Simulation summary

bare Cu(100) surface, reaction Ru(EtCp)2 → C14H17Ru* + H* (by C-H scission; Ru(EtCp)2 = bis(ethylcyclopentadienyl)ruthenium) at a full inhibitor layer of butanethiol (bound by BuSH → C4H9S* + ½ H2; 5.9 per nm²), less one molecule per cell,, lateral cell area 1.01 nm², under 10 Pa of gas / transition-state theory on r²SCAN+rVV10 (remark: not checked against measurements; a higher saddle may lie on the way; crowded by its periodic images; the reference layer relaxed to a lower form; with estimated vibrations) / activation energy of the reaction from the adsorbed state, from the local Arrhenius slope at 250 °C: 2.43 eV / log10 of the pre-exponential factor for the reaction from the adsorbed state in s⁻¹ at 250 °C: 13.7 / log10 of the rate constant from the adsorbed state in s⁻¹ at 250 °C: -9.7